Simulation summary

Crystal; Case; Method; Remark; Result
a-In–Ga–Zn–O with cation ratio In:Ga:Zn = 1:2:1; "metal with the most spin at interstitial H (charge 0; with a neutral H atom or a hole on O)"; r2SCAN; "a learned potential made the glass; the isotropic part lacks core polarization; such forms are almost never the stable ones; some sites aren't minima in HSE06; some sites ionize in HSE06"; "isotropic ⁶⁷Zn hyperfine coupling (mean over 7 sites where that is Zn) -27.0 MHz; isotropic ⁶⁷Zn hyperfine coupling (lowest of 7 sites where that is Zn) -51.0 MHz; isotropic ⁶⁷Zn hyperfine coupling (highest of 7 sites where that is Zn) 22.0 MHz; scatter (1σ) of the isotropic ⁶⁷Zn hyperfine coupling (over 7 sites where that is Zn) 25 MHz"
SiCl3N(CH3)2 on Si-terminated RhSi(011) in the MnP structure, indexed with b < a < c; -; RPBE//rev-vdW-DF2; the same calculation in rev-vdW-DF2 missed its lab check; "adsorption energy E_ads (negative = bound) 0.35 eV; formation energy with gas-phase CH4, NH3, SiH4, HCl and H2 molecules as reference 0.16 eV"